DFT results

## Ag2SnSe3 (silver tin selenide) [Imm2]
r²SCAN+rVV10 results
reflectance (450 nm): 24 %
reflectance (550 nm): 25 %
reflectance (633 nm): 27 %
reflectance (650 nm): 27 %